With r2SCAN meta-GGA, we obtain for Mo3Al in Immm, no. 71 an average volume per atom of 15.4 Å^3/atom. With GGA-PBE, we obtain for In2AlBO6 in R32, no. 155 a G_Hill of 51.92 GPa, an E_VRH of 138.2 GPa, a highest Gamma-point phonon wavenumber of the calculated cell of 1085 cm⁻¹, a νH of 0.331, a vL (polycrystal) of 6.319 km s⁻¹ and a polycrystalline shear wave velocity of 3.179 km s⁻¹. Calculations on In2SeS in R3m, no. 160 with PET-OMat-S+D3(BJ) (machine-learned potential) yield an average volume per atom of 27.8 Å^3/atom. With r²SCAN+D4, we obtain for InGaAl2O6 in Cm, no. 8 (remark: doubtful: it includes the strain energy of another functional's geometry) a heat of formation of -2.61 eV/atom. With r²SCAN+D3(BJ), we obtain for a sheet of Sn3S2Se4 in C2/m (1 layer) a cleavage energy of 0.29 J m-2. Calculations on Zr4CN3 in P4/mmm, no. 123 (ε_biaxial = +2.4%, strain plane (001)) with GGA-PBE yield a DOS near EF (about ±0.4 eV) of 0.314 states/eV per atom. With r2SCAN meta-GGA, we obtain for an As atom occupying a Si lattice site (next to 6 Co and 3 Pd) in CoPdSi in P-62m, no. 189 (1 of 9 replaced) a DOS near EF (about ±0.4 eV) of 0.550 states/eV per atom, a spin polarization around the Fermi energy of -61.04 % and a largest local magnetic moment (spin contribution) of 1.215 Bohr magnetons. With GGA-PBEsol, we obtain for Pb substituting for Na in K2NaCl3 in P-3m1 (1 in 4) a net spin magnetization integrated over the cell of 1 Bohr magnetons and a largest local magnetic moment (spin contribution) of 0.191 Bohr magnetons. With PET-MAD-S 1.6 (machine-learned potential), we obtain for Al3P2As(1 0 0) surface in Imm2, no. 44 (11.8 Å thick layer) a surface energy γ of 0.94 J m-2. Calculations on PtNiGeSi(1 0 0) surface in Pmn2_1, no. 31 (5.4 Å thick layer) with GGA-PBE yield a ⟨dNN⟩ of 2.346 Å, a vertical distance between the film's topmost and bottommost nuclei of 3.541 Å and a shortest interatomic distance d_min of 2.292 Å. With MACE-MPA-0 (machine-learned potential), we obtain for CoIr3 in Imm2, no. 44 a heat of formation of 0.03 eV/atom. With GGA-PBEsol, we obtain for orthorhombic gadolinium scandate a magnetization M of 1.40 μ_B/atom.